DFT results

crystal  case  theory  remark  ligand-uptake reaction energy [eV]
amorphous form of ZrF4  reaction ZrCl* + F* + HCl(g) → ZrCl2* + HF(g) at a top Zr atom (originally bonded to 6 F), periodic surface cell, 1.39 nm² in area  HSE06-D3(BJ)//r²SCAN+rVV10  not checked against measurements; a state may be metastable; one site of one small amorphous model  0.44
chlorinated monoclinic HfO2(-111), with 9.2 Cl per nm²  reaction Hf(C2H5)* + Cl* + C2H6(g) → Hf(C2H5)2* + HCl(g) at a top Hf atom (originally bonded to 4 O and 3 Cl), 1.31 nm² cell  rev-vdW-DF2//r²SCAN+rVV10  not checked against measurements; includes the strain of a crowded layer; may include a rearrangement of the surface  2.09